First-principles data

Compound & Case & Theory & Remark & Initial-state ΔBE(Zn 1s) vs. the Zn mean in the defect-free film [eV] & Initial-state Zn 1s core-level binding energy shift relative to the same atom in the defect-free structure [eV] \\
\hline
amorphous InGaZnO4 & Zn atom (bonded to 4 O; 3.89 Å from the defect) at an O vacancy holding one H (charge +1; as H on metal; the missing O was bonded to 2 In, 1 Ga and 1 Zn; nearest metals Ga at 2.0 Å, In at 2.3 Å, Zn at 2.3 Å, In at 2.4 Å and Zn at 3.3 Å) & r2SCAN & not checked against measurements; a learned potential made the glass; without the cell's charged background, about 0.2 eV higher per unit of positive charge; with the core hole its sign may differ & 0.76 & 0.20 \\